Simulation summary

DFT-r2SCAN run on InGaZnO4 (amorphous, low density, 4.75 g/cm³), Ga atom (bonded to 4 O; 3.65 Å from the defect) at an O vacancy (charge 0; the missing O was bonded to 1 Ga and 2 Zn; nearest metals Ga at 1.5 Å, Zn at 1.7 Å, Zn at 2.8 Å, In at 3.1 Å and Ga at 3.6 Å) (remark: not checked against measurements; a learned potential made the glass; with the core hole its sign may differ) finished: ΔE_B(Ga 1s, initial state) with respect to the pristine-film Ga average = 0.42 eV, initial-state ΔBE(Ga 1s) vs. the same atom without the defect = -0.25 eV